| formula | symmetry | case | theory | remark | result |
|---|---|---|---|---|---|
| the gas-phase dissociative ionization e⁻ + SbH2(OEt) → SbH2⁺ + OEt + 2 e⁻ | - | - | CCSD(T)//ωB97X-D3(BJ) | not checked against measurements; a structure keeps a stray imaginary mode | thermochemical threshold E_th(0 K) 11.40 eV |
| YAl₃N₄ (yttrium aluminum nitride) | Cm | Zr_{Al}, an ordered alloy, on the 2a site with 4 N neighbours at a mean 1.95 Å | DD-RSH-CAM | - | r_min(Zr–N), charge state q = +1 2.01 Å; magnitude of the Zr displacement from its lattice site for defect charge +1 0.17 Å; r_min(Zr–N), charge state q = 0 2.08 Å; magnitude of the Zr displacement from its lattice site for defect charge 0 0.21 Å |
| AlN(0001) with three NH₂ and one NH₃ per four surface Al atoms | - | (cyclopentadienyl)tris(dimethylamido)hafnium adsorbed, 1.00 nm² cell, gas at 10 Pa | transition-state theory on ωB97M-V//r²SCAN+rVV10 | not checked against measurements; the polar slab has an unscreened field | log10(equilibrium coverage) of the molecularly adsorbed species at 250 °C, as a fraction of sites and with reactions neglected -7.4 |
| Si2N2O | Cmc21 | vacancy of N next to a vacancy of Si, charge +1, spin 1, about C1 symmetry, nucleus: N with 1 N at 1.40 Å and 2 Si at 1.82 to 1.95 Å, 5.05 Å from the atom with the most spin | DD-PBE0 on HSE06 geometries | the sign means little, as η is near 1 | ¹⁴N quadrupole coupling constant e²qQ/h 4.04 MHz |
| reaction Ru(PhEt)(chd)* → Ru(cyclo[CH2CHCHCHCHCH])(PhEt)* + H* on Ru(0001) precovered with 7.5 NH per nm² | - | 1.59 nm² cell, PhEt: ethylbenzene, chd: 1,3-cyclohexadiene | optB88-vdW//rev-vdW-DF2 | the same calculation in rev-vdW-DF2 missed its lab check on clean surfaces' barriers | activation barrier relative to the adsorbed reactant 0.94 eV |
| a free-standing (100) film of 8 cation layers cut from anatase (I41/amd) TiO2 | - | bare | r²SCAN+rVV10 | not checked against measurements | mean cation–anion bond length in cation layer 1 (numbered from the surface, average of the two faces) 1.881 Å; mean cation–anion bond length in cation layer 2 (numbered from the surface, average of the two faces) 1.950 Å; mean cation–anion bond length in cation layer 3 (numbered from the surface, average of the two faces) 1.937 Å; mean cation–anion bond length in cation layer 4 (numbered from the surface, average of the two faces) 1.947 Å |
| c-silicon | - | Asᵢ, in the growth that favours it most, with chemical potentials relative to the elements of -0.24 eV for As | r²SCAN with HSE06 band edges | a lower state may be missing; not checked against measurements | E_form at the VBM (q = +1) 3.74 eV; E_form at the VBM (q = 0) 4.27 eV; E_form at the VBM (q = -1) 5.20 eV; energy of defect formation with the Fermi level at the gap centre 4.27 eV |
| zinc- and titanium-codoped wurtzite GaN, with 25% and 25% of cation sites occupied, respectively | - | stress-free, one quasi-random Ga24Zn12Ti12N48 cell, single domain | PBEsol | not checked against measurements | elastic tensor component C11 279 GPa; elastic tensor component C12 132 GPa; elastic tensor component C13 117 GPa; elastic tensor component C33 277 GPa; elastic tensor component C44 68 GPa |
| monoclinic ZrO2 | P21/c | F on O's site, charge 0, spin 1/2, on the O site with 3 Zr at a mean 2.09 Å, about C1 symmetry, nucleus: Zr with 7 O at 2.06 to 2.25 Å, 3.41 Å from the atom with the most spin | DD-PBE0 on HSE06 geometries | hardly checked against measurements for such a metal; the orbital term is left out, and may be large; the isotropic part lacks core polarization | axial hyperfine parameter b of ⁹¹Zr (defined by A∥ = a + 2b) 1.20 MHz |
| Cu₂O(100) with 5.6 bridging OH per 100 Å² (model for the native oxide on copper) | - | reaction CoCp(CO)2 → C7H4CoO2* + H* (by C-H scission; CoCp(CO)2 = dicarbonyl(cyclopentadienyl)cobalt), 1.43 nm² cell, gas at 10 Pa | transition-state theory on r²SCAN+rVV10 | this method missed its lab check on sticking probabilities; with estimated vibrations | k_B T² d ln k/dT for the reaction from the adsorbed state at 250 °C 1.21 eV; log10 of the prefactor of the reaction from the adsorbed state in s⁻¹ at 250 °C 12.4; common logarithm of the forward reaction rate coefficient (per second, from the adsorbed state) at 250 °C 0.8; base-10 logarithm of the reverse rate coefficient in s⁻¹ at 250 °C -1.5; log10 of the forward rate per site in s⁻¹ at 250 °C, ignoring the reverse reaction -5.5 |
| fluorinated α-Al2O3(0001), with 15.3 F per nm² | - | reaction AlI* + F* + HI(g) → AlI2* + HF(g) at a top Al atom (originally bonded to 3 O and 3 F), 1.37 nm² cell | rev-vdW-DF2//r²SCAN+rVV10 | not checked against measurements | ΔE_uptake of the ligand 1.61 eV |
| *Mo(NH₂)Cl₃ → *MoCl₃ + *NH₂ on β-Mo₂N(001) (Mo/N-terminated) | - | - | r²SCAN+rVV10//rev-vdW-DF2 | the same calculation in rev-vdW-DF2 missed its lab check; may include the slab's own magnetism | activation barrier relative to the adsorbed reactant 1.35 eV |
| clean α-MoO₃(010) surface with an adsorbed Mo_5 cluster | - | unreacted with the surface | PBEsol | the same calculation in r2SCAN+rVV10 missed its lab check; an atom lies within the surface; a larger cell may hold a lower, longer shape | energy of the heaped or upright form less the flat-lying form -0.70 eV |
| the aqueous equilibrium [TeOF4(OH)]⁻ + HF ⇌ [TeOF5]⁻ + H2O | - | - | LC-ωPBE-D3(BJ)/SMD//B3LYP-D4 with no outer waters | not checked against measurements, and ωB97M-V/SMD's mean absolute error on binding constants is 8.1 log units | common logarithm of the reaction equilibrium constant at 25 °C 1.3 |
| isolated neutral Se–Rh diatomic system | - | lowest electronic state found, relative to the separate atoms | scalar-relativistic r²SCAN | not checked against measurements | interaction energy at a separation of 0.3 Å 9457.3 eV; interaction energy at a separation of 0.35 Å 6316.0 eV; interaction energy at a separation of 0.4 Å 4431.5 eV; interaction energy at a separation of 0.45 Å 3191.8 eV; interaction energy at a separation of 0.5 Å 2270.0 eV; interaction energy at a separation of 0.6 Å 1220.5 eV |
| Al(N(CH₃)₂)2Cl* on Al-terminated Al₃Ta(110) | - | - | detailed balance with unit sticking on optB88-vdW//rev-vdW-DF2 | the same calculation in rev-vdW-DF2 missed its lab check on binding energies | log₁₀ of the desorption rate coefficient in s⁻¹ at 200 °C -12.6; log₁₀ of the desorption rate coefficient in s⁻¹ at 300 °C -6.9; log₁₀ of the desorption rate coefficient in s⁻¹ at 400 °C -3.0 |
| PtSi (platinum silicide) | Pnma | freestanding 0.64-nm-diameter nanowire oriented along the [100] direction, 12 atoms per repeat, as Pt6Si6, 300 K, current along the wire | PBEsol on rescaled r²SCAN geometries | not checked against measurements; partly reconstructed from the ideal cut; gapped, so only thermal carriers conduct and the value is very unsure | ballistic conductance 0.0101 G₀; ballistic conductance normalised to cross-sectional area 0.0024 ×10¹⁵ S/m²; ballistic conductance per unit area normalised by its bulk value 0.0054; conductivity normalised by its bulk value at the same constant τ 0.0012 |
| B19 MoRh | Pmma | (110) top surface, current in that plane and perpendicular to [001], single crystal with fully diffuse surfaces | PBEsol + a Boltzmann size-effect model | not checked against measurements; its bulk resistivity comes from a calculation that missed its lab check; the lattice has imaginary phonons at 295 K in one or more functionals | electrical resistivity at T = 295 K for a square cross-section interconnect line with 5 nm width 23.5 micro-ohm cm; electrical resistivity at T = 295 K for a square cross-section interconnect line with 10 nm width 17.1 micro-ohm cm; electrical resistivity at T = 295 K for a square cross-section interconnect line with 20 nm width 13.9 micro-ohm cm |
| organosilicate glass (SiCOH) with one methyl group to three Si (modelled as Si30C10O55H30) | - | one NO molecule | r²SCAN+rVV10 | not checked against measurements; the glass is a bond-switching model; the search can miss sites where the gas takes an electron or reacts; in some cells the gas only turns or shifts at the saddle, or the top is approximate, as no saddle converged, or the barrier is only a lower bound for its path, or a lower site may be missing | median percolation barrier for diffusion through 5 glass cells, each measured from its deepest site 0.56 eV; diffusion barrier height ΔE‡ + ΔZPE (highest point of the easiest path through the glass minus the lowest site, median of 5 cells) 0.57 eV |
| Te-doped GaAs (F-43m, 6.9×10²⁰ cm⁻³, 3.12% of As sites substituted) | - | periodic array of neutral dopants, at the undoped r2SCAN lattice, no spin-orbit coupling | r2SCAN | not checked against measurements | Fermi-surface band velocity as a fraction of the undoped band's, corrected for folding by the dopant superlattice 1; unfolded-band spectral weight at k_F 98 %; Te character of the band at the Fermi surface 1.8 %; projected weight of the undoped band on the atom to be replaced, at the Fermi surface 1.2 % |
| the reaction BF* + H* → HF* + B* on Mo(110) | - | - | optB88-vdW//rev-vdW-DF2 | not checked against measurements | energy of reaction with all species adsorbed separately 2.08 eV |
| gas-phase DEA with rearrangement of the fragment anion (e⁻ + (CF₃)₂CHOH → CF₃CHOH⁻ + CF₃) | - | parent molecule: hexafluoroisopropanol | CCSD(T)//ωB97X-D3(BJ) | not checked against measurements | thermochemical threshold E_th(0 K) 1.47 eV |
| SiO₂-on-silicon system with (110) substrate orientation | - | interstitial H (charge -1; 0.1 Å into the Si from the interface; nearest its centre are H at 0.0 Å, Si at 1.5 Å and O at 2.3 Å) in a stack | PBEsol on HSE06 geometries | atoms' shifts narrowly missed their lab check; one small model of the interface | defect-induced initial-state Si 2p core-level shift for one atom 1.5 Å from the defect center -0.85 eV; defect-induced initial-state O 1s core-level shift for one atom 2.3 Å from the defect center -1.07 eV; defect-induced initial-state O 1s core-level shift for one atom 2.5 Å from the defect center -0.30 eV; defect-induced initial-state Si 2p core-level shift for one atom 2.6 Å from the defect center -0.82 eV; defect-induced initial-state Si 2p core-level shift for one atom 2.9 Å from the defect center -0.39 eV; initial-state contribution to the defect-induced Si 2p binding-energy shift ΔE_B of an individual atom 3.1 Å from the defect center (algebraically lower of 2 distinct shifts at that distance) -0.46 eV |
| RuAl (ruthenium aluminide) | Pm3̄m | Sb_{Ru} | LAK + defect scattering theory | not checked against measurements | Δρ_0/c in the dilute limit 8.09 μΩ cm per at.% |